First-principles data

- Rb2Si2Se5 (C2/c): HSE calculated smallest direct gap 3.513 eV
- NaIrS2 (P-3m1): evGW0@PBEsol calculated smallest direct gap 2.070 eV
- ordered Sr0.75Ca0.25O (Cmmm): WC calculated smallest direct gap 3.177 eV
- Mg6SSeTe4 (P3m1), +1.12% shear strain between [0001] and [11-20]: SCAN0 calculated smallest direct gap 3.631 eV
- C4H9N (P21/c), +2.25% shear strain between [100] and [010]: CAM-B3LYP (remark: doubtful: the cell may not be fully relaxed) calculated smallest direct gap 8.680 eV
- C6Br6 (P21/c), on the lattice of C6I6: GW (G0W0@r2SCAN) calculated smallest direct gap 5.320 eV
- InSeBr (P21/m): SCAN calculated smallest direct gap 1.853 eV
- LiCdI3 (C2/m), +1.6% uniaxial strain along [100]: HSE06+D3 calculated smallest direct gap 3.649 eV
- Sr4Te3S (Pm-3m): DFT-LDA calculated smallest direct gap 1.786 eV
- Nb2Co2GaBi (I-42d): GGA-PBEsol calculated smallest direct gap 0.919 eV
- ordered Cs0.5K0.5IO3 (Pm): mBJ calculated smallest direct gap 3.907 eV
- RbMg4As3 (P4/mmm), on the lattice of RbMg4Sb3: HSE calculated smallest direct gap 1.621 eV, hole mass (harmonic mean over directions) 0.753 m_e
- Cd3S2Te (P63mc): ωB97X calculated smallest direct gap 4.947 eV
- TlSiP (R3m): HSE calculated smallest direct gap 0.465 eV, hole mass (harmonic mean over directions) 0.107 m_e
- CaInAlSe4 (I-4), +2% biaxial strain in the (100) plane, other dimensions held: GLLB-SC calculated smallest direct gap 4.131 eV
- LaPb2TaO6 (I4/m), at 6 GPa: HSE calculated smallest direct gap 2.936 eV
- ordered MoS0.5Se1.25Te0.25 (P3m1): PBE0@PBE calculated smallest direct gap 1.452 eV
- SnPt4S10 (C2/m): HSE06+D3(BJ) calculated smallest direct gap 1.839 eV
- B1 strontia: vdW-DF2 calculated smallest direct gap 3.546 eV; vs experiment: smallest direct gap = 5.79 eV (NaCl structure, 2 K, at X)
- ordered Ge0.5Sn0.5Te0.25S0.25Se0.5 (Cm): HSE calculated smallest direct gap 0.966 eV
- CaSiF6 (calcium fluorosilicate) (R-3), -2% uniaxial strain along [0001]: PBE0 calculated smallest direct gap 10.58 eV, median energy of the optical transitions 20.26 eV
- Al8As3Sb5 (R3m), at 2 GPa: HSE calculated smallest direct gap 1.230 eV
- C12H28NiP2Se4 (P21/c), at 1.5 GPa: DFT-LDA calculated smallest direct gap 0.815 eV
- Cu2CdSnSeTe3 (Cm): HSE12s calculated smallest direct gap 0.721 eV
- ordered Sc0.6In0.2Al0.2N (R3m), +1.5% biaxial strain in the (10-10) plane: r²SCAN calculated smallest direct gap 1.961 eV
- TaMnCoAl (F-43m), +1.6% biaxial strain in the (110) plane: GGA-PBEsol (remark: doubtful: the gap is so narrow that the bands may be crossed or inverted) calculated smallest direct gap 0.034 eV
- CsK2TlCl4 (P2/m), +1.5% biaxial strain in the (010) plane, other dimensions held: PBEsol0 calculated smallest direct gap 5.688 eV, median energy of the optical transitions 10.75 eV
- BaSnO3 (barium tin oxide) (P4/mmm), on the lattice of BaTiO3: MS2 calculated smallest direct gap 3.155 eV; vs experiment: unstrained BaSnO3 (Pm-3m): smallest direct gap = 3.5 eV (single crystal, onset of direct absorption, approximate, ellipsometry)
- MoSe2 (molybdenum diselenide) (P-6m2), at 1 GPa: revTPSS calculated smallest direct gap 1.595 eV; vs experiment: MoSe2 (P63/mmc) at ambient pressure: smallest direct gap = 1.55 eV (single crystal, 300 K, A exciton transition energy, exciton binding not added, piezoreflectance)
- ordered CdS0.5Se0.5 (R-3m), +4.5% shear strain between [1-100] and [11-20]: HSE12s calculated smallest direct gap 0.805 eV
- Sn4Ge4SeSTe6 (P-1), +2.4% biaxial strain in the (001) plane: rSCAN calculated smallest direct gap 0.223 eV
- AuTaBr6 (R-3): HSE calculated smallest direct gap 1.776 eV